DFT results

Crystal, Space group, System, Functional, Remark, Result
ScFe4P2, P42/mnm, -, DFT (LDA), doubtful: it includes the strain energy of another functional's geometry, formation energy -0.92 eV/atom
Ba3Cr2S6, R-3c, "Ba-site La (La_Ba), 1 out of 12", r2SCAN+rVV10, not the ground state, net spin moment of the cell 25 μB; largest spin moment on one atom 3.553 μB